optB88-vdW//rev-vdW-DF2 run on atomic I adsorbed on Si-terminated IrSi(011) (axes b < a < c) precovered with 8.3 I per nm², 1.57 nm² cell (remark: the same calculation in rev-vdW-DF2 missed its lab check on clean surfaces; the layer rearranges into a higher form than its reference, and a lower one may exist) finished: E_ads (negative if bound) = -1.12 eV, change in adsorbate binding energy from the clean surface (positive = weakened, negative = strengthened) = 1.44 eV
PBEsol ΔSCF on HSE06 geometries run on (001)-oriented monoclinic HfO2 on amorphous SiO2, O atom (bonded to 1 Si at 1.57 Å and 1 Hf at 2.00 Å with an angle of 152°; 3.1 Å from the defect's centre; 1.5 Å into the amorphous SiO2 from the interface) at an O vacancy with added 2 H (charge -2; 1.2 Å into the monoclinic HfO2 from the interface) in a stack (remark: atoms' shifts narrowly missed their lab check; one small model of the interface; includes this model's interface dipole) finished: ΔEB(O 1s) relative to the average inside defect-free monoclinic HfO2 = -0.63 eV, O 1s ΔBE, initial-state part (ref. mean line inside defect-free m-HfO2) = -1.40 eV, O 1s final-state shift relative to the mean line of the defect-free monoclinic HfO2 interior = 0.77 eV